## tetragonal Hf2Zr4Ni3Ru3 (I4/mmm)
HSEsol results
remark: doubtful: the cell and its end members may not have kept one structure
HfZr2Ru3–HfZr2Ni3 mixing energy (P4/mmm endmembers as reference): 53.95 meV atom⁻¹